Computed values

cubic La-Pd-Zn compound La4PdZn in F-43m; r2SCAN; magnitude of the Zn quadrupole coupling constant 3.46 MHz; highest nuclear quadrupole resonance frequency of zinc 1.04 MHz
HfPt2Zn in Fm-3m; r2SCAN; nearest-neighbour Hf–Pt distance 2.77 Å; nearest-neighbour Pt–Zn distance 2.77 Å
cubic nickel manganese telluride NiMn2Te4 in Fd-3m; r2SCAN; mean Bader charge on nickel atoms 0.17 e; mean Bader charge on manganese atoms 0.91 e; mean Bader charge on tellurium atoms -0.50 e
monoclinic cesium potassium gold arsenide Cs3KAu2As2 in Pm; r2SCAN+rVV10; occupation n_5p per Cs atom 6.0; barycentre of the filled part of the Cs 5p band referenced to the valence band edge E_v -9.82 eV; occupation n_3p per K atom 6.0; barycentre of the filled part of the K 3p band referenced to the valence band edge E_v -15.34 eV; occupation n_5d per Au atom 9.7; barycentre of the filled part of the Au 5d band referenced to the valence band edge E_v -3.90 eV
monoclinic Ca6Sb3P in P2_1/c, recoil-free γ-ray resonance absorption by antimony-121; r2SCAN+rVV10; mean isomer shift δ with respect to InSb 1.32 mm/s
monoclinic C14H6CaCuN2O8 in P2_1/c; r2SCAN+rVV10; V/N 10.5 A^3/atom
triclinic Mg-In compound Mg5In6 in P-1; r2SCAN; σ_abs/V for a small spherical nanoparticle in water at λ = 400–700 nm 8.5 μm²/μm³; σ_abs/V for a small spherical nanoparticle in water at λ = 700–1350 nm 2.6 μm²/μm³
orthorhombic Rb2CuPS4 in Fddd; r2SCAN+rVV10; occupation n_4p per Rb atom 6.0; barycentre of the filled part of the Rb 4p band referenced to the valence band edge E_v -11.57 eV; occupation n_3d per Cu atom 9.8; barycentre of the filled part of the Cu 3d band referenced to the valence band edge E_v -1.51 eV; occupation n_3p per P atom 2.8; occupation n_3p per S atom 4.8
monoclinic Y-Pd-Zn compound Y2Pd2Zn3 in C2/m; r2SCAN; mean atoms-in-molecules (AIM) basin volume for Y 16.0 Å³; mean atoms-in-molecules (AIM) basin volume for Pd 23.3 Å³; mean atoms-in-molecules (AIM) basin volume for Zn 17.5 Å³
monoclinic Sc-Ag-Zn compound Sc3Ag2Zn4 in C2/m; r2SCAN; ΔH_f -0.32 eV/atom
tetragonal Ti-Pd-In compound TiPd9In2 in P4/mmm; r2SCAN; mean Bader charge on titanium atoms 1.60 e; mean Bader charge on palladium atoms -0.36 e; mean Bader charge on indium atoms 0.83 e
tetragonal V-Pd-Pt compound V2PdPt in P4/mmm; r2SCAN; unscreened free-electron (Drude) plasma energy 4.61 eV; minimum unscreened plasma energy over polarizations 4.19 eV; energy of the lowest plasmon mode 11.46 eV; solar absorptance of an opaque sample 38 %; luminous transmittance of a 10 nm thick film 14 %; hyperbolic bandwidth 0.00 eV
Sc3AlO6 in R-3; r2SCAN; in-plane (ab) hole effective mass 3.3 m_0; hole effective mass along the c axis 2.2 m_0
hexagonal titanium tantalum selenide TiTa3Se6 in P6_322; r2SCAN; (ρλ)_max (worst transport axis) 192 ×10⁻¹⁶ Ω m²; spin polarization of the current 24 %
monoclinic sodium bismuth hydride Na4BiH in C2/m; r2SCAN shifted to the HSE06 gap with spin–orbit coupling; calculated absorption edge offset above E_g 0.17 eV; direct-transition absorption onset at α = 10 × 10⁴ cm⁻¹ 1.41 eV; α_direct at λ = 589 nm 27 per μm; photovoltaic efficiency limit of a 0.5 μm film from direct optical transitions 25.9 %
monoclinic cesium rubidium chromium oxide Cs2RbCrO4 in C2; r2SCAN+U; V/N 22.9 A^3/atom